Computed values

compound  symmetry  system  method  remark  result
Al2Ge4O11  P-1  -  r2SCAN+rVV10  -  calculated VBM–CBM gap 2.94 eV
Cu2SnO4  Pbam  -  DFT (PBEsol)  -  electronic density of states near the Fermi level (within about 0.4 eV) 0.512 states/eV per atom; spin polarization ratio near the Fermi energy -47.60 %; maximum site-projected spin moment 0.562 μB
trigonal In4SeS3  P3m1  -  PBE+D3(BJ)  -  mass per unit volume 4.856 g/cm3; ⟨d_NN⟩ 2.565 Å; lattice parameter a 3.917 Å; unit cell dimension c 16.33 Å; average distance from the In site to its 4 nearest neighbors 2.623 Å
trigonal HfWN2  P-3m1  -  DFT (PBE)  -  formation enthalpy -0.73 eV/atom
tetragonal La2BiTiO6  P4/mmm  at 8 gigapascals  r2SCAN meta-GGA  doubtful  electronic density of states near the Fermi level (within about 0.2 eV) 0.457 states/eV per atom
tetragonal SrPbTi2O6  P4/mmm  -  DFT (PBE)  doubtful  hole conductivity effective mass (directional harmonic mean) 1.476 m_e
orthorhombic TaTi3Si4  Pmmm  +1.5% [100] uniaxial strain  DFT (PBEsol)  -  average volume per atom 14.6 A^3/atom
orthorhombic VTa2NbO8  Cmm2  -1% biaxial strain parallel to (001)  DFT-LDA  -  electronic density of states near the Fermi level (within about 0.4 eV) 0.476 states/eV per atom; spin polarization ratio near the Fermi energy 23.68 %; maximum site-projected spin moment 1.961 μB